First-principles data

Compound & Symmetry & Case & Theory & Remark & Result & measured \\
\hline
KU₂Se₆ & Immm, no. 71 & - & DFT-PBEsol & - & N(E) within ~0.2 eV of EF 1.478 states/eV per atom; DOS spin polarization near EF 91.98 %; largest local magnetic moment (spin contribution) 1.696 μB & - \\
Al₃Y₃AgCuZn & P6̄, no. 174 & - & PET-OMat-S (machine-learned potential) & - & formation energy per atom -0.5 eV per atom & - \\
In3AsS3 & Cm & -0.75% biaxial strain in the (010) plane & DFT-HSE06 & - & unit-cell edge length a 13.71 Å; cell parameter along the b axis 4.092 Å; c-axis lattice parameter 7.104 Å; density 4.364 g/cm³; mean nearest-neighbour (NN) spacing 2.465 Å; distance from arsenic to the closest atom in its first coordination shell 2.590 Å & - \\
Pb₅SnS₃Te₃ & P3m1, no. 156 & +2.4% uniaxial strain along [0001], other dimensions held & DFT-r2SCAN & - & direction-averaged hole mass mh (harmonic mean) 0.505 m_e; energy relative to the unstrained structure 2.480 meV/atom; σ (uniaxial, tension positive) 1.008 GPa & - \\
AgGaP2Se6 & P-31c & - & rev-vdW-DF2 & - & conduction-band effective mass 0.17 m_e & - \\
TiMnIrRu & P4₂/mmc, no. 131 & - & DFT-r2SCAN & - & bulk elastic modulus 227 GPa & - \\
Al₅N₃As₂ & C2, no. 5 & - & DFT-PBEsol & doubtful & static εr 13 & - \\
Sr3As2 & Immm & - & DFT-r2SCAN & - & calculated direct band gap 0.511 eV & - \\
Zr₄RuAlC₂ & P6̄m2, no. 187 & - & DFT (LDA) & - & N(E) within ~0.2 eV of EF 0.626 states/eV per atom & - \\
Cd4PbTe5 & R-3m & at 3 GPa & DFT-r2SCAN & - & unit-cell edge length a 4.281 Å; c-axis lattice parameter 52.61 Å; density 7.727 g/cm³; mean nearest-neighbour (NN) spacing 3.007 Å; distance from cadmium to the closest atom in its first coordination shell 2.979 Å; longest Cd bond length in the first coordination shell 3.021 Å & - \\
Sc2Ni3Cu3 & R32 & - & DFT-r2SCAN & - & density 7.040 g/cm³; mean nearest-neighbour (NN) spacing 2.470 Å; unit-cell edge length a 7.076 Å; c-axis lattice parameter 7.450 Å; Sc-site bond length averaged over the 12 nearest neighbours 2.704 Å & - \\
VTi₂Pt₂S₁₀ & P3̄m1, no. 164 & - & rev-vdW-DF2 & - & formation energy per atom -1.0 eV per atom & - \\
Ti2RuNiBi2 & I-42d & - & DFT-HSE06 & - & volume 19 A^3/atom & - \\
Ba₂InGaO₅ & Cm, no. 8 & +1% biaxial strain in the (001) plane & DFT-r2SCAN & - & volume 16 A^3/atom & - \\
cubic Laves phase ScNi₂ & - & - & DFT-PBEsol & - & lowest ω_opt(Γ) (< 0 if imaginary) 112.7 cm-1 & - \\
C₂₀H₁₀N₄S₂ & P1̄, no. 2 & at 1 GPa & r2SCAN+D3(BJ) & - & longest H bond length in the first coordination shell 1.081 Å; volume change -6.064 % & - \\
Co₂HfZr₂S₈ & C2/m, no. 12 & - & DFT-PBEsol & - & density 5.321 g/cm³; mean nearest-neighbour (NN) spacing 2.330 Å; unit-cell edge length a 10.95 Å; cell parameter along the b axis 6.968 Å; c-axis lattice parameter 6.015 Å; β (conventional cell) 91.17 deg & - \\
Sr₂HgGe & Pm3̄m, no. 221 & - & DFT-r2SCAN & - & density 6.248 g/cm³; mean nearest-neighbour (NN) spacing 3.301 Å; unit-cell edge length a 7.812 Å & - \\
CoPtPdCu & F4̄3m, no. 216 & - & DFT-r2SCAN & doubtful & N(E) within ~0.2 eV of EF 0.680 states/eV per atom; average vF 3.270 10⁵ m/s; DOS spin polarization near EF -74.32 % & - \\
SnS₂ & R3̄m, no. 166 & at 1 GPa & r2SCAN+D3(BJ) & - & unit-cell edge length a 3.645 Å; c-axis lattice parameter 52.18 Å; density 4.550 g/cm³; mean nearest-neighbour (NN) spacing 2.562 Å; distance from sulfur to the closest atom in its first coordination shell 2.562 Å; longest S bond length in the first coordination shell 2.563 Å & SnS2 (rhombohedral R-3m) at ambient pressure: a = 3.64, c = 53 Å; SnS2 (α) at ambient pressure: density = 4.5 g/cm³ \\
Sn4TiS4Se6 & P3m1 & - & rev-vdW-DF2 & - & formation energy per atom -0.6 eV per atom & - \\
Co₅CuAl₄ & P4/mmm, no. 123 & at 10 GPa & DFT-r2SCAN & - & N(E) within ~0.2 eV of EF 0.518 states/eV per atom; DOS spin polarization near EF -53.03 %; largest local magnetic moment (spin contribution) 0.870 μB & - \\
CrRu₂Rh₆ & C2/m, no. 12 & +2.4% biaxial strain in the (001) plane & DFT-HSE06 & - & volume 14 A^3/atom & - \\
Sn₂ZrSSe₅ & P3m1, no. 156 & - & HISS & doubtful & direction-averaged hole mass mh (harmonic mean) 0.539 m_e & - \\